formula	system	method	remark	increase in I_IR per cell, reported as one line of the same peak amplitude [km/mol]
a-SiO2 surface at a coverage of 4.1 OH/nm²	gain peak (mostly the O-H stretch of hydrogen-bonded OH bonded to Si; the higher in wavenumber of 2 such) in the infrared difference spectrum (after less before, reacting groups only, field normal to the surface, 20 cm-1 line width) of the step O-H* + SiMe3(NC4H8) → O-SiMe2(NC4H8)* + CH4, in-plane cell area of 1.5 nm²	r2SCAN+rVV10	not checked against measurements; one small patch, and a learned potential made the glass; the product may have lower forms	12